Simulation summary

* WP4O13 (space group P-1): r2SCAN+rVV10 energy cost of exfoliation per unit area (ΔE_exf) 22.5 meV Å⁻², E_exf per atom 49 meV atom⁻¹, monolayer ionization energy 9.76 eV
* SbAsSe3 (space group Pnma): r2SCAN+rVV10 theoretical band gap energy Eg of the free-standing monolayer 1.02 eV, theoretical monolayer direct band gap 1.26 eV, theoretical energy gap of an isolated layer including spin–orbit effects 0.98 eV
* α-gallium nitride, O_N-Mg_Ga associate: HSE06 (remark: shallow levels aren't counted) only stable charge state 0 e
* MgCd2ZnO4 (space group Imma, #74), Li_Zn: r2SCAN with HSE06 band edges (remark: further charges may be stable) (1−/0) level relative to the valence band maximum 0.17 eV, (1−/0) level's depth below the conduction band minimum 1.75 eV
* ZrCuGe2 (space group P4/nmm, #129), dilute B_Ge: r2SCAN heat of solution ΔH_sol at the solubility limit 2.04 eV, ΔV on adding the solute -7.9 Å³ per solute atom
* beta-gallium oxide (space group C2/m, #12), S_O-Mg_Ga associate: r2SCAN binding energy of the complex for Mg_Ga^1- + S_O^2+ → (Mg_Ga-S_O)^1+ (energy cost of separating the pair) 0.87 eV, binding energy of the complex for Mg_Ga^1- + S_O^0 → (Mg_Ga-S_O)^1- (energy cost of separating the pair) -0.09 eV
* Hf6N5 (space group C2/m, #12), (001) surface plane, terminated by 3 Hf over 3 N: r2SCAN work function Φ 4.62 eV
* sodium (Na) (space group Im-3m, #229), (110) surface plane, terminated by Na over Na: r2SCAN work function Φ 2.85 eV; vs expt.: Na (Im-3m): work function 2.75 eV (very pure sample)